Calculated properties

Calculations on wurtzite Al0.67Sc0.33N with La on 2.08% of the cation sites (stress-free, one quasi-random Al31Sc16LaN48 cell, single domain) with r2SCAN (remark: not checked against measurements) yield an elastic constant C11 of 297 GPa, an elastic constant C12 of 143 GPa, an elastic constant C13 of 129 GPa, an elastic constant C33 of 212 GPa and an elastic constant C44 of 97 GPa.
With LDA, we obtain for Hf0.5Zr0.5O2:(La,P) in the polar Pca2₁ phase, on 6.25% and 6.25% of cation sites respectively (stress-free, one quasi-random Hf14Zr14La2P2O64 cell, single domain, axis 1 the long one and 3 along the polarization as counted from fluorite) (remark: not checked against measurements; the polar phase is strongly distorted; a more distorted form of the stress-free polar phase is lower) an elastic constant C11 of 270 GPa, an elastic constant C22 of 304 GPa, an elastic constant C33 of 374 GPa, an elastic constant C23 of 118 GPa, an elastic constant C13 of 117 GPa and an elastic constant C12 of 124 GPa.